Simulation summary

## TaMoS2Se2 [P-6m2], Te substituting for Se, 1 in 8
r2SCAN results
remark: doubtful: it includes the strain energy of another functional's geometry
substitution energy: 0.7 eV

## Al6 Ta1 Ti1 [Cmmm, orthorhombic], V<sub>Al</sub> (q = 0) defect (site 2 of 3), supercell size: 32 atoms, reference: pure elements
PBEsol results
formation energy: 2.8 eV

## CdInAlO4 [Cm], neutral In vacancy, under -1.6% of biaxial strain in the (11-20) plane (on the ordered crystal's own axes), 28-atom cell
PBEsol results
net spin moment of the cell: 2.999 μB
largest spin moment on one atom: 0.361 μB

## 3C-SiC
r2SCAN results
bulk modulus: 227 GPa
measured: bulk modulus = 225 GPa (β (3C), 298 K, from elastic constants)

## CrBr3, sheet
PBE results
net magnetic moment: 0.8 μB per atom

## Pt1 S1 Se3 Sn1 [P3m1, trigonal], P<sub>Se</sub> defect (site 1 of 3), 1/12 substitution
PBE+rVV10L results
remark: doubtful: it includes the strain energy of another functional's geometry
substitution energy: 0.6 eV

## C2 Mo1 Si1 [R3m, rhombohedral], V<sub>C</sub> (q = 0) defect (4-fold site), supercell size: 28 atoms
PBE results
mean outward shift of the defect site's first shell of neighbours: 0.022 Å
largest shift of a host atom: 0.566 Å

## hausmannite (Mn<sub>3</sub>O<sub>4</sub>), N<sub>O</sub> defect, 1/16 substitution
r2SCAN results
remark: not the ground state; doubtful: it includes the strain energy of another functional's geometry
substitution energy: 3.0 eV

## Ba4 Cs1 I12 Rb3 [Pm, monoclinic]
PBEsol results
formation energy: -1.9 eV per atom

## CdTeMoO6 [P-421m], sheet, 1 layer
HSE06@PBE results
calculated band gap: 4.7 eV
measured: bulk CdTeMoO6 (tetragonal, P-421m): band gap = 3.59 eV

## B1 Ga1 Sb2 [R3m, rhombohedral], V<sub>Sb</sub> (q = 0) defect (next to 3 B and 1 Ga), supercell size: 28 atoms
PBEsol results
density of states within about 0.4 eV of the Fermi level: 0.170 states/eV per atom

## Ga2AlN3 [P3m1], Hg substituting for Ga (site 2 of 2), 1 in 8
PBE results
lattice constant a: 3.207 Å
lattice constant c: 7.938 Å
mean distance from the doped site to its 4 nearest neighbours: 2.222 Å
change in volume per atom: 3.462 %